Simulation summary

Within PBEsol, Cd3Hg2SeS4 (space group Imm2) is found to have an energy of mixing from Cd3Hg2Se5 and Cd3Hg2S5 in the Imm2 structure of 8.082 meV/atom.